Computed values

We ran GGA-PBE on ordered LiI0.5Cl0.5 in P4/mmm, tetragonal (remark: doubtful: the cell and its end members may not have kept one structure) and found that its energy of mixing from LiCl and LiI in the Fm-3m structure is 74.80 meV/atom.